Computed values

Sr2BaO [#227], substitutional hafnium on the strontium site (HfSr), 1 in 16 by MACE-MPA-0 (machine-learned potential) -> substitution energy E_sub 0.55 eV